{"compound": "Ru5Si", "space_group": "Cmmm", "method": "HSE06", "average volume per atom [Å³/atom]": 13}